{"compound": "polar orthorhombic (Pca21) ZrO2 with Sr on 6.25% of the cation sites and Nb on 12.5% of the cation sites", "system": "stress-free, one quasi-random Zr26Nb4Sr2O64 cell, uniform polarization reversal with the polar and spacer layers swapping roles", "method": "r²SCAN", "remark": "not checked against measurements; the band's highest image may be no saddle", "ferroelectric switching barrier [meV per formula unit]": 24.3}
{"compound": "O abstraction from HCOOH* forming CHOH* and O* on Mo(321) functionalized with 1.8 acac per nm²", "system": "1.67 nm² cell, acac: acetylacetonate", "method": "harmonic transition-state theory on RPBE//rev-vdW-DF2", "remark": "the layer has a lower arrangement that the search missed", "200 °C forward rate constant, log10(k/s⁻¹)": 3.1, "300 °C forward rate constant, log10(k/s⁻¹)": 4.8, "400 °C forward rate constant, log10(k/s⁻¹)": 6.0, "300 °C reverse rate constant per site at unit coverages, log10(k/s⁻¹)": -4.6}
{"compound": "aminated monoclinic HfO2(001), with 3.8 bridging NH2 and 3.8 bridging OH per nm²", "system": "F atom (bonded to 2 Hf of the surface) of reacted MoF6 (split into F5Mo (on O) and F (on Hf)), coverage 0.95 per nm²", "method": "r2SCAN ΔSCF on r2SCAN+rVV10 geometries", "remark": "not checked against measurements; the surface is metastable, as it has a lower form; other products may be lower", "F 1s binding energy shift relative to F bonded to Mo in gas-phase MoF6 [eV]": -3.63, "initial-state component of the F 1s binding energy shift with respect to F bound to Mo in gaseous MoF6 [eV]": -2.67, "electronic relaxation part of the fluorine 1s XPS shift, referenced to F attached to Mo in MoF6 vapour [eV]": -0.96}
{"compound": "Si2H6_ad on the Si termination of tetragonal MoSi2(112) already bearing Cl adatoms at an areal density of 8.1 nm⁻²", "system": "slab cell with a surface area of 1.24 nm²", "method": "r2SCAN+rVV10//rev-vdW-DF2", "remark": "the same calculation in rev-vdW-DF2 missed its lab check on clean surfaces; the surface itself rearranges; the layer has a lower arrangement that the search missed; may include a further rebuilding of the surface", "adsorption energy E_ads (negative = bound) [eV]": -0.36, "ΔΔE_ads vs. clean surface (positive = weaker binding) [eV]": 0.01}